DFT-LDA run on Na2MgZnAs2 in P-4m2, +2% biaxial strain in the (001) plane (remark: without LO-TO splitting) finished: highest-frequency Γ mode without LO–TO splitting = 312 cm-1
MACE-MPA-0+D3(BJ) (machine-learned potential) run on BaO₆PbSn₂ in Cm (remark: without LO-TO splitting) finished: highest-frequency Γ mode without LO–TO splitting = 663 cm-1
PET-OMat-S (machine-learned potential) run on N₅Sc₄Y in C2/m (remark: without LO-TO splitting) finished: highest-frequency Γ mode without LO–TO splitting = 601 cm-1
DFT (PBEsol) run on CuPt-ordered In₀.₅Ga₀.₅Sb in R3m (remark: without LO-TO splitting) finished: highest-frequency Γ mode without LO–TO splitting = 206 cm-1